DFT results

- reaction AlCpI* → AlI* + (Cp)* on Al/Ir-terminated IrAl(110): RPBE//rev-vdW-DF2 (remark: DFT didn't follow the whole path) forward barrier E_a,fwd, referenced to the adsorbed reactant 0.84 eV
- GaN (P63mc) with Cd on 2.08% of the Ga sites (9.2×10²⁰ cm⁻³), periodic array of neutral dopants, at the undoped r2SCAN lattice, no spin-orbit coupling: LAK on r²SCAN geometries (remark: the same calculation in HSE06 missed its lab check) calculated change in E_g with doping (host-like valence edge to host-like conduction edge) -0.087 eV
- cleavage of adsorbed C2H2 into 2 surface-bound CH fragments on the silicon-terminated (011) surface of PtSi (unit cell with b < a < c): r²SCAN+rVV10//rev-vdW-DF2 (remark: not checked against measurements; the surface itself rearranges) surface reaction energy ΔE, each adsorbate in its own cell 1.84 eV
- C (Fd-3m), recoiling C atom, bonded to 4 C, 184-atom cell at 0 K, kicked along [-1 -0.48 0.9], 16° from pointing at a bonded neighbour, on a line that passes 0.4 Å from the C atom 1.5 Å ahead, one trajectory after a recoil of 56.3 eV: PBEsol on r²SCAN geometries (remark: not checked against measurements) highest potential energy of any trajectory frame, referenced to the ideal crystal 43.64 eV